Computed values

When a Ga atom (bonded to 5 O; 3.31 Å from the defect) at an O vacancy holding one H (charge +1; as H on metal; the missing O was bonded to 1 In, 1 Ga and 2 Zn; nearest metals Zn at 1.8 Å, In at 2.2 Å, Zn at 2.3 Å, Zn at 3.0 Å and Ga at 3.1 Å) in amorphous InGaZnO4 (cooled at 3 K/ps) is calculated with r²SCAN (remark: such values missed their lab check; a learned potential made the glass), the quadrupole coupling C_Q of ⁷¹Ga is 7.6 MHz and the field-gradient asymmetry η is 0.48.